compound, case, theory, remark, vapour-phase mole fraction at the temperature where the vapour pressure reaches 1 Torr
gaseous Zn4(OCH2tBu)4(Et)4 in the saturated vapor over solid Zn4(OCH2tBu)4(Et)4, "P42/n phase, molecular solid, 2 formula units in each primitive cell", rev-vdW-DF2, "this method missed its lab check on differences between like compounds; melting and decomposition are ignored; this method overstates metal-organics' vapor pressures, on average over tenfold; a very soft mode may overstate the entropy and pressure; this functional's sublimation energies depend on the pseudopotentials", 0.0069
gaseous GaC8ClH19N in the saturated vapor over solid Ga2(NEt2)2(tBu)2Cl2, "molecular crystal, space group P-1, 1 formula unit per primitive cell", r²SCAN+rVV10//rev-vdW-DF2, the same calculation in rev-vdW-DF2 missed its lab check on differences between like compounds; melting and decomposition are ignored; a very soft mode may overstate the entropy and pressure, 0.0015
gaseous ZrC10H27N3Si in the saturated vapor over solid Zr2(C6H15NSi)2(NMe2)4 (C6H15NSi has SMILES CC(C)(C)[Si](C)(C)[N-2]), "P21/c phase, molecular solid, 2 formula units in each primitive cell", rev-vdW-DF2, "this method missed its lab check on differences between like compounds; melting and decomposition are ignored; this method overstates metal-organics' vapor pressures, on average over tenfold; a very soft mode may overstate the entropy and pressure; this functional's sublimation energies depend on the pseudopotentials", 6.1e-22
gaseous Mg2(dmamp)2(acac)2 in the saturated vapor over solid Mg2(dmamp)2(acac)2, "molecular solid crystallizing in P1̄, primitive cell containing 1 formula unit", r²SCAN+rVV10//rev-vdW-DF2, the same calculation in rev-vdW-DF2 missed its lab check on differences between like compounds; melting and decomposition are ignored, 1
gaseous GaC4H13N2 in the saturated vapor over solid Ga2(C2H7N2)2(Me)4 (C2H7N2 has SMILES CN(C)[NH-]), "molecular crystal, space group P-1, 1 formula unit per primitive cell", r²SCAN+rVV10//rev-vdW-DF2, the same calculation in rev-vdW-DF2 missed its lab check on differences between like compounds; melting and decomposition are ignored, 7.6e-07
gaseous GaC3H7S2 in the saturated vapor over solid Ga2(C2H4S2)2(Me)2 (C2H4S2 has SMILES [S-]CC[S-]), "molecular solid crystallizing in P1̄, primitive cell containing 1 formula unit", PBE0-D4//rev-vdW-DF2, "the same calculation in rev-vdW-DF2 missed its lab check on differences between like compounds; melting and decomposition are ignored; this method overstates metal-organics' vapor pressures, on average over tenfold; a free molecule has an imaginary mode", 0.088
gaseous AlC5H12N in the saturated vapor over solid Al2(C5H10N)2H4 (C5H10N has SMILES C1CC[N-]CC1), "P21/c phase, molecular solid, 2 formula units in each primitive cell", PBE0-D4//rev-vdW-DF2, "the same calculation in rev-vdW-DF2 missed its lab check on differences between like compounds; melting and decomposition are ignored; this method overstates metal-organics' vapor pressures, on average over tenfold; a very soft mode may overstate the entropy and pressure", 1.8e-12
gaseous Mo2F8O2 in the saturated vapor over solid MoOF4, "chain structure, P21/c, Z = 8 (primitive cell)", rev-vdW-DF2, this method missed its lab check on differences between like compounds; melting and decomposition are ignored; this functional's sublimation energies depend on the pseudopotentials, 0.0067
gaseous Ru3(CO)12 in the saturated vapor over solid Ru3(CO)12, "P21/c phase, molecular solid, 4 formula units in each primitive cell", r²SCAN+rVV10//rev-vdW-DF2, the same calculation in rev-vdW-DF2 missed its lab check on differences between like compounds; melting and decomposition are ignored, 1
gaseous NbBr5 in the saturated vapor over solid Nb2Br10, "molecular crystal, space group P-1, 1 formula unit per primitive cell", PBE0-D4//rev-vdW-DF2, the same calculation in rev-vdW-DF2 missed its lab check on differences between like compounds; melting and decomposition are ignored, 1
gaseous W2(O2CCF3)4 in the saturated vapor over solid W2(O2CCF3)4, "molecules joined by long bonds, space group P-1, 1 formula unit per primitive cell, hypothetical packing copied from the Mo analogue", PBE0-D4//rev-vdW-DF2, "the same calculation in rev-vdW-DF2 missed its lab check on differences between like compounds; melting and decomposition are ignored; this method overstates metal-organics' vapor pressures, on average over tenfold; a very soft mode may overstate the entropy and pressure", 1
gaseous BeCl2 in the saturated vapor over solid BeCl2, "chain structure, space group Ibam, 2 formula units per primitive cell", rev-vdW-DF2, this method missed its lab check on differences between like compounds; melting and decomposition are ignored; this functional's sublimation energies depend on the pseudopotentials, 0.85
gaseous TaCl4F in the saturated vapor over solid Ta4Cl16F4, "molecular crystal, space group I-4, 1 formula unit per primitive cell", r²SCAN-D4//rev-vdW-DF2, the same calculation in rev-vdW-DF2 missed its lab check on differences between like compounds; melting and decomposition are ignored, 0.94
gaseous GaC6H13O3 in the saturated vapor over solid Ga2(C4H7O3)2(Me)4 (C4H7O3 has SMILES COC(=O)C(C)[O-]), "P21/c phase, molecular solid, 2 formula units in each primitive cell", rev-vdW-DF2, "this method missed its lab check on differences between like compounds; melting and decomposition are ignored; this method overstates metal-organics' vapor pressures, on average over tenfold; this functional's sublimation energies depend on the pseudopotentials", 0.25
gaseous Cl5Sb in the saturated vapor over solid Sb2Cl10 (SMILES [Cl][Sb-]1([Cl])([Cl])([Cl])[Cl+][Sb-]([Cl])([Cl])([Cl])([Cl])[Cl+]1), "P21/c phase, molecular solid, 4 formula units in each primitive cell", r²SCAN+rVV10//rev-vdW-DF2, the same calculation in rev-vdW-DF2 missed its lab check on differences between like compounds; melting and decomposition are ignored, 1
gaseous Sn2(OiPr)2Cl2 in the saturated vapor over solid Sn2(OiPr)2Cl2, "P21/c phase, molecular solid, 2 formula units in each primitive cell", r²SCAN-D4//rev-vdW-DF2, "the same calculation in rev-vdW-DF2 missed its lab check on differences between like compounds; melting and decomposition are ignored; this method overstates metal-organics' vapor pressures, on average over tenfold; the molecule's bonding changes as it leaves the crystal", 1
gaseous GaC4Cl2H10NO in the saturated vapor over solid Ga2(dmae)2Cl4, "P21/c phase, molecular solid, 2 formula units in each primitive cell", r²SCAN+rVV10//rev-vdW-DF2, the same calculation in rev-vdW-DF2 missed its lab check on differences between like compounds; melting and decomposition are ignored, 0.31
gaseous ZnCl2 in the saturated vapor over solid ZnCl2, "framework structure, space group I-42d, 2 formula units per primitive cell", r²SCAN-D4//rev-vdW-DF2, the same calculation in rev-vdW-DF2 missed its lab check on differences between like compounds; melting and decomposition are ignored, 0.98
gaseous Sn2Cl4 in the saturated vapor over solid SnCl2, "chain structure, space group Pnma, 4 formula units per primitive cell", r²SCAN-D4//rev-vdW-DF2, the same calculation in rev-vdW-DF2 missed its lab check on differences between like compounds; melting and decomposition are ignored; the crystal's vibrations may need more k-points, 0.54
gaseous Cu(OAc) in the saturated vapor over solid Cu(OAc), "chain structure, P21/m, Z = 4 (primitive cell)", r²SCAN+rVV10//rev-vdW-DF2, the same calculation in rev-vdW-DF2 missed its lab check on differences between like compounds; melting and decomposition are ignored; a free molecule has an imaginary mode, 1.4e-11
gaseous Hf2(C6H18N4Si)2(NMe2)4 in the saturated vapor over solid Hf2(C6H18N4Si)2(NMe2)4 (C6H18N4Si has SMILES CN(C)[Si]([N-2])(N(C)C)N(C)C), "P21/c phase, molecular solid, 2 formula units in each primitive cell", r²SCAN-D4//rev-vdW-DF2, "the same calculation in rev-vdW-DF2 missed its lab check on differences between like compounds; melting and decomposition are ignored; this method overstates metal-organics' vapor pressures, on average over tenfold", 1
gaseous In2(C6H12NO)2(Me)4 in the saturated vapor over solid In2(C6H12NO)2(Me)4 (C6H12NO has SMILES CC([O-])=NC(C)(C)C), "molecular crystal, space group P-1, hypothetical packing copied from the Al analogue", rev-vdW-DF2, "this method missed its lab check on differences between like compounds; melting and decomposition are ignored; this method overstates metal-organics' vapor pressures, on average over tenfold; this functional's sublimation energies depend on the pseudopotentials", 0.083
gaseous Mo2O2Cl8 in the saturated vapor over solid Mo2O2Cl8, "molecular solid crystallizing in P1̄, primitive cell containing 1 formula unit", r²SCAN+rVV10//rev-vdW-DF2, the same calculation in rev-vdW-DF2 missed its lab check on differences between like compounds; melting and decomposition are ignored, 6.5e-06
gaseous Ga2(C2H6NO)2(Me)4 in the saturated vapor over solid Ga2(C2H6NO)2(Me)4 (C2H6NO has SMILES CN(C)[O-]), "P21/c phase, molecular solid, 2 formula units in each primitive cell", r²SCAN-D4//rev-vdW-DF2, "the same calculation in rev-vdW-DF2 missed its lab check on differences between like compounds; melting and decomposition are ignored; this method overstates metal-organics' vapor pressures, on average over tenfold", 1